Simulation summary

- a-Co35Ta65, melt-quenched, begun with parallel moments: DFT-PBEsol (remark: a learned potential made the glass) density 15.2 g/cm³
- (Ba, W) co-doped monoclinic Hf0.5Zr0.5O2 (P21/c) with 6.25% Ba and 6.25% W on the cation sites, stress-free, one quasi-random Hf14Zr14Ba2W2O64 cell: r2SCAN+rVV10 density 7.817 g/cm³, effective polar phonon frequency 296 cm-1
- TiSi2 (titanium disilicide) (Fddd), Mg randomly substituted for Ti, 6.2 per 100 lattice sites, or 19% of the Ti sites: DFT-PBEsol density 3.90 g/cm³, volume change from the perfect crystal with as many sites (uncertain by 0.5 points or more) 2.7 %
- solid Cr(C10H12O2)(CO)3 (C10H12O2 has SMILES CC1(c2ccccc2)OCCO1), molecular crystal, space group P-1, 2 formula units per primitive cell: rev-vdW-DF2 density 1.640 g/cm³, lowest optical phonon wavenumber at Γ 30 cm-1
- tetragonal (P42/nmc) ZrO2 with Sr on 3.12% of the cation sites and Nb on 6.25% of the cation sites, stress-free, one quasi-random Zr29Nb2SrO64 cell: r2SCAN+rVV10 density 6.060 g/cm³, effective polar phonon frequency 225 cm-1
- Yb2(C5H5)4(NH2)2(s), molecular crystal, space group I222: rev-vdW-DF2 density 2.240 g/cm³, shortest lattice constant 14.084 Å, middle lattice constant 14.176 Å, longest lattice constant 14.223 Å, lowest optical phonon wavenumber at Γ 18 cm-1
- solid Ga2(C11H23NO3)2(Me)2 (C11H23NO3 has SMILES COCCN(CC(C)(C)[O-])CC(C)(C)[O-]), molecular crystal, space group P-1, 1 formula unit per primitive cell, hypothetical packing copied from the Al analogue: rev-vdW-DF2 density 1.460 g/cm³, lowest optical phonon wavenumber at Γ 58 cm-1
- P42/nmc-phase Hf0.75Zr0.25O2 whose cation sites are 6.25% Mg and whose O sites are 3.12% vacant, the vacancies compensating the dopant, stress-free, one quasi-random Hf23Zr7Mg2O62 cell: r2SCAN+rVV10 (remark: the tetragonal cell is distorted, and is tetragonal only on average) density 9.096 g/cm³, effective polar phonon frequency 254 cm-1
- solid Hf(C6H6NO)2(OtBu)2 (C6H6NO has SMILES [O-]Cc1ccccn1), molecular crystal, space group P21/c, 8 formula units per primitive cell, hypothetical packing copied from the Ti analogue: rev-vdW-DF2 density 1.623 g/cm³, lattice constant along the unique axis 17.953 Å
- yttrium and vanadium co-doped tetragonal-phase Hf0.5Zr0.5O2 (P42/nmc), at 9.38% and 9.38% of cation sites, respectively, stress-free, one quasi-random Hf13Zr13Y3V3O64 cell: r2SCAN+rVV10 density 7.636 g/cm³, effective polar phonon frequency 228 cm-1
- Al (aluminum) (Fm-3m), Ga randomly substituted for Al, 5.8 per 100 lattice sites: DFT-PBEsol density 3.02 g/cm³, volume change from the perfect crystal with as many sites (uncertain by 0.5 points or more) 0.0 %
- Mo (molybdenum) (Im-3m), Ti randomly substituted for Mo, 25.0 per 100 lattice sites: DFT-PBEsol density 9.14 g/cm³, volume change from the perfect crystal with as many sites (uncertain by 0.5 points or more) 0.2 %